At the PBEsol (partly with r²SCAN force constants) + T-matrix and Boltzmann transport level, Ta replacing Zn in GaInZnO4 in #160 (ordered structure, +3 charge state, defect concentration 1×10²⁰ cm⁻³, electron-phonon scattering neglected) (remark: the same calculation in r2SCAN missed its lab check on dopants that give free carriers; the defect's scattering is probably a little low; the real, disordered material conducts heat much less well) shows an in-plane (⊥ c) lattice thermal conductivity at 300 K of 17.2 W/mK and a lattice contribution to the thermal conductivity in the c direction at 300 K of 13.2 W/mK.

At the r²SCAN + T-matrix and Boltzmann transport level, S replacing O in bixbyite In2O3 in #206 (charge q = 0, n_def = 1×10²⁰ cm⁻³) (remark: this method missed its lab check) shows a lattice thermal conductivity at 300 K with defect scattering from the mass difference only of 13.4 W/mK and a lattice thermal conductivity at 300 K with defect scattering from force-constant changes only of 12.2 W/mK.

At the HSE06 (partly with r²SCAN force constants) + T-matrix and Boltzmann transport level, Cd replacing C in beta-SiC (+4 charge state, 1 × 10²⁰ defects per cm³, excluding phonon scattering by free carriers) (remark: the same calculation in r2SCAN missed its lab check on dopants that give free carriers; the defect's scattering is probably a little low; from a small supercell, whose images affect the defect strongly; rough, as an atom is too loosely held to be harmonic) shows a lattice thermal conductivity at 300 K with defect scattering from force-constant changes only of 223 W/mK.

At the PBEsol (partly with r²SCAN force constants) + T-matrix and Boltzmann transport level, Ga on Ge's site in zinc-blende GeSi in F-43m (ordered model, charge -1, no free-carrier scattering) (remark: the same calculation in r2SCAN missed its lab check on dopants that give free carriers; the real, disordered material conducts heat much less well) shows a phononic thermal conductivity at 300 K with 1 × 10¹⁷ defects per cubic centimeter of 109 W/mK, a phononic thermal conductivity at 300 K with 1 × 10¹⁸ defects per cubic centimeter of 109 W/mK, a lattice heat conductivity for 1 × 10¹⁹ defects per cubic centimeter at 300 K of 108 W/mK, a lattice thermal conductivity (LTC) with 1 × 10^20 defects/cm^3 at T = 300 K of 98.9 W/mK and a lattice part of the thermal conductivity at 300 K with 1 × 10²¹ defects per cm³ of 67.0 W/mK.

According to HSE06 (partly with r²SCAN force constants) + T-matrix and Boltzmann transport, Si on B's site in zinc-blende BP in F-43m (charge +1, no free-carrier scattering) (remark: the same calculation in r2SCAN missed its lab check on dopants that give free carriers) has a phononic thermal conductivity at 300 K with 1 × 10¹⁷ defects per cubic centimeter of 535 W/mK, a phononic thermal conductivity at 300 K with 1 × 10¹⁸ defects per cubic centimeter of 526 W/mK, a lattice heat conductivity for 1 × 10¹⁹ defects per cubic centimeter at 300 K of 469 W/mK, a lattice thermal conductivity (LTC) with 1 × 10^20 defects/cm^3 at T = 300 K of 309 W/mK and a lattice part of the thermal conductivity at 300 K with 1 × 10²¹ defects per cm³ of 142 W/mK.

According to r²SCAN + T-matrix and Boltzmann transport, Ca replacing In in zincblende InAs in #216 (-1 charge state, 1 × 10²⁰ defects per cm³, excluding phonon scattering by free carriers) (remark: this method missed its lab check on dopants that give free carriers; the defect's scattering is probably a little low; the host's gap nearly or wholly closes in this functional) has a lattice thermal conductivity at 300 K with defect scattering from force-constant changes only of 11.6 W/mK.

At the r²SCAN + T-matrix and Boltzmann transport level, Au replacing In in zincblende InP (-2 charge state, 1 × 10²⁰ defects per cm³, excluding phonon scattering by free carriers) (remark: this method missed its lab check on dopants that give free carriers; the defect's scattering is probably a little low) shows a lattice thermal conductivity at 300 K with defect scattering from force-constant changes only of 27.4 W/mK.

According to PBEsol (partly with r²SCAN force constants) + T-matrix and Boltzmann transport, Ta replacing Al in wurtzite AlN in #186 (neutral defect with 2 unpaired electrons, concentration 1 × 10²⁰ cm⁻³, directionally averaged) (remark: the same calculation in r2SCAN missed its lab check; leaves out scattering by the defect's spin or reorientation) has a lattice thermal conductivity κ_L at 300 K for a boundary mean free path of 20 nm of 26.5 W/mK, a lattice thermal conductivity κ_L at 300 K for a boundary mean free path of 100 nm of 49.9 W/mK and a lattice thermal conductivity κ_L at 300 K for a boundary mean free path of 1000 nm of 69.5 W/mK.

According to HSE06 (partly with r²SCAN force constants) + T-matrix and Boltzmann transport, Si on Ga's site in wurtzite GaN in P63mc (charge +1, no free-carrier scattering, 1e20 defects/cm³) (remark: the same calculation in r2SCAN missed its lab check on dopants that give free carriers; the defect's scattering is probably a little low) has an in-plane (⊥ c) lattice thermal conductivity at 300 K of 169 W/mK and a lattice contribution to the thermal conductivity in the c direction at 300 K of 159 W/mK.

At the HSE06 (partly with r²SCAN force constants) + T-matrix and Boltzmann transport level, N replacing O in α-BeO (uncharged, 1 unpaired spin per defect, 1×10^20 defects per cm³, mean over directions) (remark: the same calculation in r2SCAN missed its lab check; leaves out scattering by the defect's spin or reorientation) shows a lattice thermal conductivity κ_L at 300 K for a boundary mean free path of 20 nm of 48.4 W/mK, a lattice thermal conductivity κ_L at 300 K for a boundary mean free path of 100 nm of 112 W/mK and a lattice thermal conductivity κ_L at 300 K for a boundary mean free path of 1000 nm of 181 W/mK.

At the HSE06 (partly with r²SCAN force constants) + T-matrix and Boltzmann transport level, Cl replacing N in c-BN (+2 charge state, 1 × 10²⁰ defects per cm³, excluding phonon scattering by free carriers) (remark: the same calculation in r2SCAN missed its lab check on dopants that give free carriers; the defect's scattering is probably a little low; from a small supercell, whose images affect the defect strongly) shows a lattice thermal conductivity κ_L at 300 K for a boundary mean free path of 20 nm of 56.8 W/mK, a lattice thermal conductivity κ_L at 300 K for a boundary mean free path of 100 nm of 139 W/mK and a lattice thermal conductivity κ_L at 300 K for a boundary mean free path of 1000 nm of 276 W/mK.

According to PBEsol (partly with r²SCAN force constants) + T-matrix and Boltzmann transport, a substitutional Cl impurity in diamond (C) (defect charge +2, spin moment 1 μ_B, phonon-electron scattering not included) (remark: the same calculation in r2SCAN missed its lab check on dopants that give free carriers; leaves out scattering by the defect's spin or reorientation; rough, as it's largely extrapolated to long waves; from a small supercell, whose images affect the defect strongly; the force constants are rough) has a lattice part of the thermal conductivity at 300 K with 1 × 10²¹ defects per cm³ of 116 W/mK.

At the PBEsol (partly with r²SCAN force constants) + T-matrix and Boltzmann transport level, H replacing P in 3C-GaP (charge q = 0, off-site relaxation of H, quasi-interstitial beside the vacant site) (remark: the same calculation in r2SCAN missed its lab check) shows a phononic thermal conductivity at 300 K with 1 × 10¹⁷ defects per cubic centimeter of 96.2 W/mK, a phononic thermal conductivity at 300 K with 1 × 10¹⁸ defects per cubic centimeter of 90.2 W/mK, a lattice heat conductivity for 1 × 10¹⁹ defects per cubic centimeter at 300 K of 64.8 W/mK, a lattice thermal conductivity (LTC) with 1 × 10^20 defects/cm^3 at T = 300 K of 30.3 W/mK and a lattice part of the thermal conductivity at 300 K with 1 × 10²¹ defects per cm³ of 12.1 W/mK.

According to r²SCAN + T-matrix and Boltzmann transport, Fe replacing Si in β-Si3N4 (defect conc. 1E20/cm3, q = -1, 5 unpaired e⁻, directional avg., excl. free-carrier scattering) (remark: this method missed its lab check on dopants that give free carriers; the defect's scattering is probably a little low; leaves out scattering by the defect's spin or reorientation; this method makes the pure crystal's conductivity far too high) has a lattice thermal conductivity κ_L at 300 K for a boundary mean free path of 20 nm of 17.5 W/mK, a lattice thermal conductivity κ_L at 300 K for a boundary mean free path of 100 nm of 33.1 W/mK and a lattice thermal conductivity κ_L at 300 K for a boundary mean free path of 1000 nm of 58.7 W/mK.

According to HSE06 (partly with r²SCAN force constants) + T-matrix and Boltzmann transport, Ni on Al's site in alpha-Al2O3 in R-3c (charge +1, no free-carrier scattering, 1e20 defects/cm³, averaged over directions) (remark: the same calculation in r2SCAN missed its lab check on dopants that give free carriers; the defect's scattering is probably a little low) has a lattice thermal conductivity κ_L at 300 K for a boundary mean free path of 20 nm of 11.9 W/mK, a lattice thermal conductivity κ_L at 300 K for a boundary mean free path of 100 nm of 19.6 W/mK and a lattice thermal conductivity κ_L at 300 K for a boundary mean free path of 1000 nm of 28.8 W/mK.

At the HSE06 (partly with r²SCAN force constants) + T-matrix and Boltzmann transport level, vanadium replacing Al in zincblende AlAs in #216 (charge-neutral, N↑ − N↓ = 2) (remark: the same calculation in r2SCAN missed its lab check; leaves out scattering by the defect's spin or reorientation) shows a phononic thermal conductivity at 300 K with 1 × 10¹⁷ defects per cubic centimeter of 100 W/mK, a phononic thermal conductivity at 300 K with 1 × 10¹⁸ defects per cubic centimeter of 98.9 W/mK, a lattice heat conductivity for 1 × 10¹⁹ defects per cubic centimeter at 300 K of 90.0 W/mK, a lattice thermal conductivity (LTC) with 1 × 10^20 defects/cm^3 at T = 300 K of 56.2 W/mK and a lattice part of the thermal conductivity at 300 K with 1 × 10²¹ defects per cm³ of 22.5 W/mK.

According to r²SCAN + T-matrix and Boltzmann transport, Cu on Si's site in diamond cubic Si in Fd-3m (charge -1, no free-carrier scattering, 1e20 defects/cm³) (remark: this method missed its lab check on dopants that give free carriers; rough, as its electronic state depends on the k-points; sensitive to a small gap between the defect's levels) has a lattice thermal conductivity at 300 K with defect scattering from the mass difference only of 114 W/mK and a lattice thermal conductivity at 300 K with defect scattering from force-constant changes only of 59.7 W/mK.

According to r²SCAN + T-matrix and Boltzmann transport, a substitutional H impurity in diamond-cubic Ge in #227 (charge state -3, off-site H (interstitial–vacancy-like), free-carrier scattering neglected, defect concentration 1×10²⁰ cm⁻³) (remark: this method missed its lab check on dopants that give free carriers; rough, as its electronic state depends on the k-points; rough, as an atom is too loosely held to be harmonic; sensitive to a small gap between the defect's levels) has a lattice thermal conductivity κ_L at 300 K for a boundary mean free path of 20 nm of 5.35 W/mK, a lattice thermal conductivity κ_L at 300 K for a boundary mean free path of 100 nm of 8.39 W/mK and a lattice thermal conductivity κ_L at 300 K for a boundary mean free path of 1000 nm of 11.8 W/mK.

At the r²SCAN + T-matrix and Boltzmann transport level, N replacing P in zincblende AlP in #216 (charge q = 0, n_def = 1×10²⁰ cm⁻³) (remark: this method missed its lab check) shows a lattice thermal conductivity κ_L at 300 K for a boundary mean free path of 20 nm of 11.4 W/mK, a lattice thermal conductivity κ_L at 300 K for a boundary mean free path of 100 nm of 24.9 W/mK and a lattice thermal conductivity κ_L at 300 K for a boundary mean free path of 1000 nm of 47.8 W/mK.

At the HSE06 (partly with r²SCAN force constants) + T-matrix and Boltzmann transport level, a Mg interstitial defect in cubic BAs (+2 charge state, 1 × 10²⁰ defects per cm³, excluding phonon scattering by free carriers) (remark: the same calculation in r2SCAN missed its lab check on dopants that give free carriers; from a small supercell, whose images affect the defect strongly) shows a lattice thermal conductivity κ_L at 300 K for a boundary mean free path of 20 nm of 17.8 W/mK, a lattice thermal conductivity κ_L at 300 K for a boundary mean free path of 100 nm of 45.4 W/mK and a lattice thermal conductivity κ_L at 300 K for a boundary mean free path of 1000 nm of 99.5 W/mK.

At the PBEsol (partly with r²SCAN force constants) + T-matrix and Boltzmann transport level, Al replacing Ge in rutile GeO2 (-1 charge state, 1 × 10²⁰ defects per cm³, excluding phonon scattering by free carriers) (remark: the same calculation in r2SCAN missed its lab check on dopants that give free carriers; the defect's scattering is probably a little low) shows an in-plane (⊥ c) lattice thermal conductivity at 300 K of 34.9 W/mK and a lattice contribution to the thermal conductivity in the c direction at 300 K of 55.1 W/mK.

At the HSE06 (partly with r²SCAN force constants) + T-matrix and Boltzmann transport level, Mg replacing Zr in monoclinic ZrO2 (q = -2, defect density 1×10²⁰ cm⁻³, without phonon-carrier scattering, orientational average) (remark: the same calculation in r2SCAN missed its lab check on dopants that give free carriers; the host's anharmonic force constants fit less well than usual) shows a lattice thermal conductivity at 300 K with defect scattering from the mass difference only of 10.8 W/mK.

At the r²SCAN + T-matrix and Boltzmann transport level, Er replacing Zn in wurtzite ZnO in #186 (q = +1, defect density 1×10²⁰ cm⁻³, without phonon-carrier scattering, orientational average) (remark: this method missed its lab check on dopants that give free carriers) shows a lattice thermal conductivity at 300 K with defect scattering from the mass difference only of 33.2 W/mK.